Calculated properties

| crystal | symmetry | system | functional | remark | result |
|---|---|---|---|---|---|
| a-InGaZnO4 (6.9 OH/nm²) | - | surface In atom (bonded to 4 O, and to C of the adsorbate; 1.4 Å below the adsorbate-free surface's top heavy atom) beside reacted CO (turned into CHO2 (with OH from the slab, on In and Zn)), adsorption density 0.86 nm⁻² | PBEsol ΔSCF on r2SCAN+rVV10 geometries | its lab check passed, but had no case like this; one small patch, and a learned potential made the glass; the surface is metastable, as it has a lower form; its calibration, in a metal, may not carry over; other products may be lower | In 3d5/2 binding energy (referenced to the vacuum level of the adsorbate-free surface, calibrated to one measured line) 449.46 eV |
| surface step CH3CN* + O* → CH2CN* + OH* on the (0001) face of cobalt | - | - | harmonic transition-state theory on rev-vdW-DF2 | this method missed its lab check on barriers | log10 of the forward rate constant in s⁻¹ at 200 °C, per site at unit coverages -0.4; log10 of the forward rate constant in s⁻¹ at 300 °C, per site at unit coverages 1.9; log10 of the forward rate constant in s⁻¹ at 400 °C, per site at unit coverages 3.5; log10 of the reverse rate constant in s⁻¹ at 300 °C, per site at unit coverages 7.3 |
| clean (-111) surface of monoclinic HfO2 | - | ordered monolayer of the alcohol C10H5F17O (R-OH → RO* + H*, R = 1H,1H,2H,2H-perfluorodecyl, H* on a surface anion) | r2SCAN+rVV10 on rev-vdW-DF2 geometries | this kind of calculation missed its lab check; at one density or more, protons moved, so the layer isn't quite the equation's product | packing density with the lower energy per molecule (2.29 vs. 3.44) 2.29 molecules/nm² |
| a single Cu adatom on Ru(0001) under 3% of biaxial tension | - | - | transition-state theory on RPBE with r2SCAN+rVV10's prefactor | not checked against measurements; only a scale, as the barrier is under 3 kT | rate constant k_hop(250 °C) per path, easiest direction 1.7e+11 s⁻¹; rate constant k_hop(400 °C) per path, easiest direction 3.1e+11 s⁻¹ |
| AlH(CH3)2Cl on the Al-terminated (100) surface of RuAl | - | - | rev-vdW-DF2 | this method missed its lab check | E_f (vs. Al(s), CH4(g), HCl(g), H2(g)) -2.15 eV |
| adsorbate-free Rh(111) | - | reaction AlHMe2 → AlMe2* + H* (dissociative adsorption), 0.99 nm² supercell | r2SCAN+rVV10 | this method missed its lab check on barriers; a higher saddle may lie on the way; other bonds change too; r2SCAN+rVV10's magnetism here may be an artefact; the saddle covers only a later part of the step | reverse activation energy 0.09 eV |
| a 6-atom Ru cluster on α-cristobalite SiO2(101) with 4.9 single silanols per nm² | - | unreacted with the surface | r2SCAN+rVV10 | this method missed its lab check; may include a change of the surface itself; rests on an intact structure that is metastable against reacting with the surface; the program warned about an electronic state; the flat form isn't level | energy of the heaped or upright form less the flat-lying form -3.88 eV |
| gas-phase dissociative ionization e⁻ + toluene → Ph⁺ + CH3 + 2 e⁻ | - | - | PBE0-D3(BJ)//ωB97X-D3(BJ) | - | 0 K thermochemical threshold energy 12.55 eV |
| Al substituted at the Zr position in non-crystalline Ni50Zr50 | - | avg. over sites | RPBE on r2SCAN geometries | not checked against measurements; a learned potential made the glass; only 2 sites gave a value | substitutional defect formation energy (bulk Al and bulk Zr reservoirs) -0.61 eV |
| Ir2Al9 | P21/c, monoclinic | r2SCAN-optimized geometry with lattice parameters a < b < c | r2SCAN + Boltzmann transport with a constant relaxation time | this method missed its lab check on Hall coefficients for a constant mean free path; a component's sign depends on the scattering that is assumed | orientation-averaged normal Hall coefficient at 295 K (low field, negative for n-type conduction) 0.787 ×10⁻¹⁰ m³/C |
| hafnon (hafnium(IV) silicate) | - | F dopant on an O site, charge 0, spin 1/2, about Cs symmetry, nucleus: O with 1 Si at 1.64 Å and 2 Hf at 2.10 to 2.29 Å, 2.85 Å from the atom with the most spin, mean of 2 alike | HSE | this charge is never the stable one | ¹⁷O isotropic hyperfine coupling constant -47.0 MHz; anisotropic part b of the ¹⁷O hyperfine interaction (A∥ = a_iso + 2b) -10.3 MHz; spin-up minus spin-down electron count in the atom's Voronoi cell 0.075 electrons; integrated s spin density inside the atomic PAW sphere 0.005 electrons; atomic p spin population ρ_p (PAW sphere) 0.047 electrons |
| a-InGaZnO (In:Ga:Zn = 1:3:6) | - | O atom (neighbours Ga at 1.82 Å (which has 4 O), Ga at 1.83 Å (4 O), Zn at 2.17 Å (5 O); 2.45 Å from the defect) at interstitial H (charge -1; as H on metal; nearest metals Ga at 1.6 Å, Zn at 1.9 Å, Zn at 2.6 Å, Ga at 2.7 Å and Ga at 3.1 Å) | LAK on r2SCAN geometries | such values missed their lab check; a learned potential made the glass; usually not the lowest form at this charge | ¹⁷O C_Q 5.21 MHz; quadrupole asymmetry parameter η 0.84 |
| (Sc, Nb)-codoped t-Hf0.5Zr0.5O2 (P42/nmc) with dopants on 12.5% and 12.5% of cation sites, respectively | - | zero external stress, random alloy modelled by one Hf12Zr12Sc4Nb4O64 SQS | r2SCAN+rVV10 | - | ρ 7.551 g cm⁻³; effective IR-active phonon frequency 199 cm⁻¹ |
| O-vacancy defect in amorphous In2O3 | - | number of atoms: 180, sample index: 6, Fermi level: CBM, reference: ½O2 | DD-PBE0 | a learned potential made the glass; not checked against measurements; corrected for the glass's own relaxation | defect formation energy at the lowest-energy site, q = +2 1.79 eV |
| surface step CHCHCHCHCH* + O* → CHCHCHCCH* + OH* on the (111) face of copper | - | - | rev-vdW-DF2 | this method missed its lab check | transition-state energy relative to the separately adsorbed reactants 1.24 eV |
| reaction Mo(Cp)* → Mo* + (Cp)* on Mo(110) precovered with 10.7 O per nm² | - | supercell area of 1.12 nm² | harmonic transition-state theory on optB88-vdW//rev-vdW-DF2 | the same calculation in rev-vdW-DF2 missed its lab check on clean surfaces' barriers; the layer rearranges into a higher form than its reference, and a lower one may exist; the layer has a lower arrangement that the search missed; the saddle has no imaginary mode on a rigid slab; DFT didn't follow the whole path | log10 of the reverse rate constant in s⁻¹ at 300 °C, per site at unit coverages -1.8 |
| dissociative electron capture by gaseous CH2(SiH3)2 to give SiH3CH2SiH2 + H⁻ | - | parent molecule: 1,3-disilapropane | PBE0-D3(BJ)//ωB97X-D3(BJ) | not checked against measurements | 0 K thermochemical threshold energy 3.11 eV |
| the gas-phase dissociative ionization e⁻ + FeCp → Fe⁺ + Cp + 2 e⁻ | - | - | r2SCAN-D4//ωB97X-D3(BJ) | not checked against measurements; a ground state's spin is unsure | 0 K thermochemical threshold energy 10.64 eV |
| β-Si3N4(0001) with a mixed termination of 6.0 NH2 nm⁻² and 6.0 NH nm⁻² | - | etch step (*N)2(*NH)Ti(NH2) + HF(g) + H2O(g) → (*N)2(*NH)TiF + H2O(g) + NH3(g) (HF replacing NH2, with H2O as the proton's relay; Ti in place of the reacting Si atom), cell area 1.50 nm² | r2SCAN+rVV10 | - | d(Ti–F) of the new bond in the product 1.82 Å |
| aqueous cleavage of the Si-O bond of Si(OH)2-O in the ring Si(OH)2O(SiH2O)3 (a cluster model of SiO2) by F⁻ | - | 3 added explicit waters, c(etchant) = 1 mol/L, along the associative path | ωB97M-V/SMD//B3LYP-D4 | this method missed its lab check | gas-phase electronic contribution to the activation free energy at 25 °C -116.3 kJ mol⁻¹; continuum solvation contribution to the Gibbs energy of activation at 25 °C 89.7 kJ mol⁻¹; ΔZPE‡ at 25 °C 17.5 kJ mol⁻¹; ΔH_therm contribution to ΔG‡(25 °C) -6.9 kJ mol⁻¹; entropy correction (-TΔS) to the Gibbs activation energy at 25 °C 73.9 kJ mol⁻¹ |
| amorphous carbon-doped silicon oxide (SiCOH) with a methyl/Si molar ratio of one third (represented by Si30C10O55H30) | - | reaction Si-O + NH3 → Si-NH2 + H-O of one molecule with one Si-O bond, for cleavage of one 1.62 Å bond selected for a low transition-state energy, where the attacked Si has 4 O neighbors and the departing O has 2 Si neighbors, with an Si–O–Si angle of 122° | PBE0-D3(BJ) on r2SCAN+rVV10 geometries | not checked against measurements; the glass is a bond-switching model; the starting state may be no true minimum | insertion energy of the intact molecule from the gas phase to a site beside the bond in the empty glass -0.42 eV |
| HCOOH on chlorinated rutile TiO2(110) (2.6 terminal Cl and 2.6 bridging Cl per nm²) | - | molecular adsorption, coverage 0.87 nm⁻² | r2SCAN+rVV10 | - | Q_Bader(adsorbate), net 0.06 e; adsorption-induced change in vacuum level, ΔE_vac -0.41 eV |
| iridium (Ir) | Fm-3m, cubic | unsupported 0.67-nm-thick nanosheet with (111) faces, made, 3 atomic layers thick, [10-1] transport direction, T = 300 K | RPBE on rescaled r2SCAN geometries | not checked against measurements | Sharvin conductance per width G_Sh/W at a Fermi-level offset of -0.2 eV 18.7 G₀/nm; Sharvin conductance per width G_Sh/W at a Fermi-level offset of -0.1 eV 18.3 G₀/nm; Sharvin conductance per width G_Sh/W at a Fermi-level offset of +0.1 eV 17.7 G₀/nm; Sharvin conductance per width G_Sh/W at a Fermi-level offset of +0.2 eV 17.4 G₀/nm |
| the reaction Ni(cyclo[C(CHCH3)CHCHCHCH])(EtCp)* → Ni(EtCp)* + cyclo[C(CHCH3)CHCHCHCH]* on Si-terminated NiSi2(111) | - | - | harmonic transition-state theory on optB88-vdW//rev-vdW-DF2 | the same calculation in rev-vdW-DF2 missed its lab check on barriers | log10(k_1/s⁻¹), forward step, T = 200 °C 11.1; log10(k_1/s⁻¹), forward step, T = 300 °C 11.4; log10(k_1/s⁻¹), forward step, T = 400 °C 11.6; log10 of the reverse rate constant in s⁻¹ at 300 °C, per site at unit coverages -4.4 |